Computed values

At the r2SCAN ΔSCF on r2SCAN+rVV10 geometries level, a surface Cu atom (bonded to 9 Cu, and to Al of the adsorbate; 0.1 Å below the adsorbate-free surface's top heavy atom) beside intact adsorbed AlF3 on pristine Cu(111) (1.14 nm⁻² coverage) (remark: its lab check passed, but had no case like this) shows a BE(Cu 2p3/2) relative to the Fermi edge with single-line experimental calibration of 932.90 eV, a Cu 2p3/2 binding energy shift relative to the substrate peak of 0.10 eV, a Cu 2p3/2 BE shift from the substrate line (initial-state part only) of 0.14 eV and a Cu 2p3/2 core-level shift from the substrate line (final-state part only) of -0.04 eV.